Simulation summary

Within DFT-LDA, ordered In<sub>0.2</sub>Ga<sub>0.2</sub>Al<sub>0.6</sub>P in R3m, rhombohedral is found to have a hole mass (harmonic mean over directions) of 0.308 m_e.

C2H6Hg in P21/c was studied in AM05 (remark: doubtful), where its hole mass (harmonic mean over directions) equals 2.181 m_e.

Within mBJ, KScSiSe<sub>2</sub>S<sub>2</sub> in P2<sub>1</sub>, monoclinic is found to have a hole mass (harmonic mean over directions) of 1.600 m_e.

Within DFT (PBEsol), ZnBe<sub>4</sub>S<sub>2</sub>Se<sub>3</sub> in I-4m2, tetragonal is found to have a hole mass (harmonic mean over directions) of 0.398 m_e.

CBrN in Imm2, orthorhombic was studied in rVV10, where its hole mass (harmonic mean over directions) equals 1.352 m_e.

Within TASK, Li3N in P6/mmm (+1.2% biaxial strain in the (0001) plane) is found to have a hole mass (harmonic mean over directions) of 1.497 m_e.

Within r²SCAN+rVV10, ordered Hg<sub>0.2</sub>Cd<sub>0.8</sub>Te in R3m, rhombohedral is found to have a hole mass (harmonic mean over directions) of 0.147 m_e.

C16H16N2Te4 in P-1 was studied in rVV10 (remark: doubtful), where its hole mass (harmonic mean over directions) equals 1.810 m_e.

Within DFT-LDA, Sr<sub>4</sub>Sb<sub>2</sub>S in I4/mmm, tetragonal is found to have a hole mass (harmonic mean over directions) of 0.290 m_e.

Rb<sub>2</sub>CuCl<sub>3</sub> in I4/mmm, tetragonal was studied in SCAN, where its hole mass (harmonic mean over directions) equals 2.571 m_e.

Pb5S2SeTe2 in I4mm (+0.8% biaxial strain in the (110) plane) was studied in DFT (PBEsol) (remark: doubtful), where its hole mass (harmonic mean over directions) equals 0.306 m_e.

Within r2SCAN meta-GGA, ordered Sr<sub>2</sub>AsCl<sub>0.5</sub>Br<sub>0.5</sub> in P-1, triclinic (under 6 GPa) is found to have a hole mass (harmonic mean over directions) of 0.295 m_e.

ordered SnPbSe<sub>0.25</sub>S<sub>0.25</sub>Te<sub>1.5</sub> in P-1, triclinic was studied in r2SCAN meta-GGA (remark: doubtful), where its hole mass (harmonic mean over directions) equals 0.079 m_e.

Within r²SCAN+D3(BJ), ordered GaSe<sub>0.75</sub>S<sub>0.25</sub> in Cm, monoclinic (strained +0.75% in shear between [010] and [100]) is found to have a hole mass (harmonic mean over directions) of 0.359 m_e, an energy relative to the unstrained cell of 0.054 meV/atom and a shear stress of 0.088 GPa.

Lu2Si2O7 in C2/m (+1.12% shear strain between [001] and [010]) was studied in DFT (PBEsol), where its hole mass (harmonic mean over directions) equals 2.723 m_e, its energy relative to the unstrained cell equals 0.360 meV/atom and its shear stress equals 0.823 GPa.

Within DFT (PBEsol), Cd<sub>5</sub>Mg<sub>2</sub>S<sub>6</sub>Se in R3m, rhombohedral is found to have a hole mass (harmonic mean over directions) of 0.426 m_e.

oxide argyrodite Li<sub>6</sub>PO<sub>5</sub>Br (biaxially strained by +1.5% in the (001) plane, cell otherwise fixed) was studied in r2SCAN meta-GGA (remark: doubtful), where its hole mass (harmonic mean over directions) equals 2.830 m_e.

Pb<sub>2</sub>SeBr<sub>2</sub> in R-3m, rhombohedral was studied in rev-vdW-DF2, where its hole mass (harmonic mean over directions) equals 0.523 m_e, its shear modulus (Hill average) equals 10.90 GPa, its Young's modulus (Hill average) equals 27.97 GPa, its elastic constant C11 equals 45.62 GPa and its elastic constant C12 equals 14.22 GPa.

C<sub>2</sub>HgN<sub>2</sub>Se<sub>2</sub> in C2/m, monoclinic was studied in rev-vdW-DF2, where its hole mass (harmonic mean over directions) equals 0.983 m_e.

CaPbY4O8 in F-43m was studied in DFT (PBEsol), where its hole mass (harmonic mean over directions) equals 2.017 m_e, its shear modulus (Hill average) equals 39.19 GPa, its Young's modulus (Hill average) equals 105.9 GPa, its elastic constant C11 equals 162.2 GPa and its elastic constant C12 equals 97.22 GPa.

Within r²SCAN+D3(BJ), C<sub>6</sub>H<sub>6</sub>N<sub>2</sub>O<sub>2</sub>Te in P-1, triclinic (under biaxial strain of -2% in the (001) plane) is found to have a hole mass (harmonic mean over directions) of 2.078 m_e.

Within DFT (PBEsol), BaMgAg2Ta2O8 in P-3 (remark: doubtful) is found to have a hole mass (harmonic mean over directions) of 3.017 m_e.

Within GLLB-SC, Cd2BeS2Se in Imm2 is found to have a hole mass (harmonic mean over directions) of 0.412 m_e.

Na<sub>2</sub>FeC<sub>5</sub>N<sub>6</sub>H<sub>4</sub>O<sub>3</sub> in Pnnm, orthorhombic (biaxially strained by -3% in the (001) plane, cell otherwise fixed) was studied in r2SCAN meta-GGA (remark: doubtful), where its hole mass (harmonic mean over directions) equals 5.264 m_e.

C6H4INO2 in P-1 (at 1.5 GPa) was studied in DFT-LDA, where its hole mass (harmonic mean over directions) equals 1.481 m_e.

Within r2SCAN meta-GGA, tantalum dioxide in I4<sub>1</sub>/a, tetragonal is found to have a hole mass (harmonic mean over directions) of 2.562 m_e.

TeO2 in C2/c was studied in DFT-LDA, where its hole mass (harmonic mean over directions) equals 0.973 m_e.

Within r2SCAN meta-GGA, calcite-type InBO3 in R-3c (-2% uniaxial strain along [1-100]) is found to have a hole mass (harmonic mean over directions) of 1.450 m_e, an energy relative to the unstrained cell of 3.265 meV/atom and a uniaxial stress, positive in tension of -4.762 GPa.

Within r²SCAN+rVV10, PbBiAsSe<sub>5</sub> in P-1, triclinic is found to have a hole mass (harmonic mean over directions) of 0.737 m_e.

C<sub>5</sub>N<sub>4</sub> in R3c, rhombohedral (under 3 GPa) was studied in r²SCAN+D3(BJ) (remark: doubtful), where its hole mass (harmonic mean over directions) equals 2.376 m_e.

Within rVV10, C8H20Cu2I2N4S4 in P-1 (at 0.5 GPa) (remark: doubtful) is found to have a hole mass (harmonic mean over directions) of 3.921 m_e.

Within rVV10, C24H20ClNO2S2 in P-1 (remark: doubtful) is found to have a hole mass (harmonic mean over directions) of 7.768 m_e.